DFT-r2SCAN predicts that a carbon-for-nitrogen substitution (C_N) in c-BN (in the q = -1 charge state) (remark: such values missed their lab check, which had only other elements) has an initial-state B 1s binding-energy shift from the perfect crystal (mean over 4 atoms 1.6 Å from the defect's centre) of -1.90 eV.

r²SCAN ΔSCF gives an O atom (neighbours Zn at 1.97 Å (which has 4 O), Ga at 1.99 Å (5 O), In at 2.13 Å (5 O), Zn at 2.16 Å (5 O)) in amorphous InGaZnO4 (defect-free, quenched sample 2) (remark: not checked against measurements; a learned potential made the glass) a core-level O 1s binding-energy shift (relative to its element's mean in the defect-free film) of -0.09 eV.

r²SCAN+rVV10 gives an isolated cobalt adatom on the (100) surface of copper subjected to 3% tensile biaxial strain an energy change on exchange with a surface atom of -0.206 eV.

DFT-r2SCAN gives the asymmetric 52.2° grain boundary (5 -11 3)/(-5 -9 7) (Σ31) in fcc Al a radius of the largest interstitial hole, to the nearest nucleus of 2.25 Å.

r²SCAN ΔSCF on r²SCAN+rVV10 geometries predicts that a Hf atom (in C6H15HfO3; bonded to 3 O, and to 2 O of the surface) of the adsorbed product of the step O-H* + Hf(OEt)4 → O-Hf(OEt)3* + EtOH on silanol-terminated SiO2 (α-cristobalite, (101) face) with 4.9 single ≡Si–OH sites per nm² (θ = 0.61 nm⁻²) (remark: its lab check passed, but had no case like this; its calibration, in a metal, may not carry over; the product may have lower forms; less sure for a transition metal in a compound) has a core-level Hf 4f7/2 binding energy (from the vacuum level of the adsorbate-free surface, calibrated to one measured line) of 21.72 eV.

DFT-r2SCAN gives a Ga atom (bonded to 4 O; 3.02 Å from the defect) at an O vacancy (charge 0; the missing O was bonded to 3 In; nearest metals In at 1.6 Å, In at 2.0 Å, In at 2.2 Å, Ga at 3.0 Å and Zn at 3.2 Å) in amorphous In-Ga-Zn oxide (In:Ga:Zn = 4:2:3) (remark: such values missed their lab check; a learned potential made the glass) a quadrupole coupling C_Q of ⁷¹Ga of 9.5 MHz and a field-gradient asymmetry η of 0.56.

r²SCAN+rVV10 predicts that 2L SnSe2 with antiparallel AbC-AcB stacking order (notation starts at the bottom, capitals mark anions, charge added by symmetric dual gating, carriers thermalized at 300 K, structure kept fixed) (remark: not checked against measurements; rough if the carriers fill a light pocket) has a Fermi level minus the valence band maximum with 3×10¹³ holes per cm² of 0 meV, a Fermi level minus the valence band maximum with 1×10¹³ holes per cm² of 36 meV, a Fermi level minus the valence band maximum with 0.3×10¹³ holes per cm² of 70 meV, a Fermi level minus the conduction band minimum with 0.3×10¹³ electrons per cm² of -35 meV, a Fermi level minus the conduction band minimum with 1×10¹³ electrons per cm² of 6 meV and a Fermi level minus the conduction band minimum with 3×10¹³ electrons per cm² of 65 meV.

r²SCAN with semicore states gives an O atom (bonded to 3 In and 1 Zn at 2.10 to 2.21 Å) in amorphous oxide with a metal composition of In:Ga:Zn = 3:1:2 (non-defective cell, melt-quench realization 6) (remark: such values missed their lab check; a learned potential made the glass) a quadrupole coupling C_Q of ¹⁷O of -2.19 MHz.

DFT-PBEsol gives Ti_2 supported on non-terminated Si(100) with a p(2×2) buckled-dimer structure (most stable cluster geometry obtained, surface reaction not included) (remark: the same calculation in r2SCAN+rVV10 missed its lab check; may include a change of the surface itself; an atom lies within the surface; rests on an intact structure that is metastable against reacting with the surface; the flat form isn't level) a binding energy per atom against isolated adatoms (positive if bound) of -0.48 eV, an energy to detach one atom as an isolated adatom of -0.95 eV, an energy per atom relative to the bulk metal of 0.32 eV and a binding energy per atom against free atoms (positive if bound) of 5.50 eV.

CCSD(T)//ωB97X-D3(BJ) predicts that gaseous RuO (name: ruthenium monoxide) (remark: not checked against measurements) has a vertical electron affinity of 1.43 eV, an adiabatic electron affinity of 1.45 eV and an anion vertical detachment energy of 1.44 eV.

r²SCAN with half a core hole gives an O atom (neighbours Zn at 1.99 Å (which has 4 O), Zn at 1.99 Å (4 O), Ga at 2.05 Å (5 O), In at 2.10 Å (5 O)) in amorphous In-Ga-Zn oxide (In:Ga:Zn = 5:1:3) (defect-free, quenched sample 3, 1 eV broadening, energy scale calibrated to ZnO's measured peak) (remark: not checked against measurements; a learned potential made the glass) a peak cross-section of the O K-edge absorption (1st of 4 peaks) of 1.02 Mb, a peak cross-section of the O K-edge absorption (2nd of 4 peaks) of 1.02 Mb, a peak cross-section of the O K-edge absorption (3rd of 4 peaks) of 1.00 Mb and a peak cross-section of the O K-edge absorption (4th of 4 peaks) of 0.62 Mb.

DFT-r2SCAN gives Pt on Ni's site in MnP-type NiSi [Pnma] (remark: not checked against measurements) a relaxation volume of 7.1 Å³, a slope of the formation energy with tensile biaxial strain in the (001) plane of -90 meV/% and a slope of the formation energy with tensile strain under uniaxial stress along [100] of -30 meV/%.

r²SCAN+rVV10 gives an adatom of Au on free-standing monolayer 2H-MoTe2 (remark: such values missed their lab check) a transition level above valence band (+1/0) of 0.10 eV, a transition level below conduction band (+1/0) of 1.07 eV, a transition level relative to the vacuum level (+1/0) of -4.97 eV, a transition level above valence band (0/-1) of 1.01 eV, a transition level below conduction band (0/-1) of 0.16 eV and a transition level relative to the vacuum level (0/-1) of -4.07 eV.

r²SCAN+rVV10 predicts that Zr-doped wurtzite GaN with Zr on 12.5% of cation sites and charge-compensating vacancies on 4.17% of cation sites (cell and ions relaxed to zero stress, one Ga40Zr6N48 SQS cell, single ferroelectric domain) (remark: this method missed its lab check) has a piezoelectric constant d33 of 7.5 pm/V, a piezoelectric constant d31 of -2.7 pm/V, a piezoelectric constant d15 of -3.2 pm/V and a piezoelectric constant d33,f of a clamped film (along c) of 5.54 pm/V.

r²SCAN+rVV10 predicts that one O adatom on unsupported pentagonal single-layer PdSe2 (remark: not checked against measurements) has a formation energy when neutral (from O2 gas) of -0.36 eV.

RPBE//rev-vdW-DF2 gives an adlayer of atomic O on Si-terminated MnP-type RhSi(011) (axes b < a < c) (1.58 nm² cell) (remark: not checked against measurements; lies above a mixture of thinner and denser layers in rev-vdW-DF2) a mean formation energy per adsorbate (2.5 per nm², against O2(g)) of -1.93 eV.